Computed values

orthorhombic W2Ti in Cmmm, (001) biaxial strain, ε = -0.75% by MACE-MPA-0 (machine-learned potential) => ΔE vs. the undeformed cell 2.177 meV/atom, average in-plane stress (σxx + σyy)/2 (tensile > 0) -2.938 GPa
monoclinic MoNbTi2S8 in C2/m, (100) biaxial strain, ε = -0.5% by CHGNet 0.3.0 (machine-learned potential) => ΔE vs. the undeformed cell 0.202 meV/atom, average in-plane stress (σxx + σyy)/2 (tensile > 0) -0.371 GPa
BaSrHfZrO6 in Pmmm, +1% uniaxial strain along [001] by DFT-r2SCAN => ΔE vs. the undeformed cell 1.089 meV/atom, uniaxial stress (tension positive) 2.420 GPa
3C-SiC, uniaxial [110] strain of +3.6% by DFT-PBEsol => ΔE vs. the undeformed cell 17.69 meV/atom, uniaxial stress (tension positive) 14.81 GPa
ZrHf2S2Se4, isolated sheet, uniaxial ΔL/L0 = +2.25% along the in-plane direction orthogonal to a shortest lattice vector by CHGNet 0.3.0 (machine-learned potential) => ΔE vs. the undeformed cell 1.595 meV/atom, σ2D (uniaxial, tensile positive) 0.526 N/m
smithsonite (ZnCO3) in R-3c, +1.6% biaxial strain in the (0001) plane by MACE-MPA-0 (machine-learned potential) => ΔE vs. the undeformed cell 3.910 meV/atom, average in-plane stress (σxx + σyy)/2 (tensile > 0) 3.912 GPa
CuPt-ordered Ga0.5Al0.5As, ε = +3.6% along [0001], all other strain components zero by PET-OMAD-S (machine-learned potential) => ΔE vs. the undeformed cell 11.57 meV/atom, uniaxial stress (tension positive) 4.369 GPa
T′-CuNd2O4 in I4/mmm, -3% biaxial strain in (001), no Poisson relaxation by MACE-MPA-0 (machine-learned potential) => ΔE vs. the undeformed cell 30.81 meV/atom, average in-plane stress (σxx + σyy)/2 (tensile > 0) -12.71 GPa
hexagonal NiB in P6_3/mmc, +3% biaxial strain in (0001), no Poisson relaxation by PET-OMat-S (machine-learned potential) => ΔE vs. the undeformed cell 22.59 meV/atom, average in-plane stress (σxx + σyy)/2 (tensile > 0) 13.02 GPa
Mn3Co3Pt2 in P-4m2, +1% uniaxial strain along [001] by PET-OMat-S (machine-learned potential) => ΔE vs. the undeformed cell 0.678 meV/atom, uniaxial stress (tension positive) 1.630 GPa
monoclinic SnZrHf2S8 in P2/m, (001) biaxial strain, ε = +2.4% by MACE-MPA-0+D3(BJ) (machine-learned potential) => ΔE vs. the undeformed cell 12.72 meV/atom, average in-plane stress (σxx + σyy)/2 (tensile > 0) 3.655 GPa
tetragonal ordered Ba0.5Sr0.5F2 in P4/nmm, (001) biaxial strain, ε = -0.5% by DFT (LDA) => ΔE vs. the undeformed cell 0.351 meV/atom, average in-plane stress (σxx + σyy)/2 (tensile > 0) -0.688 GPa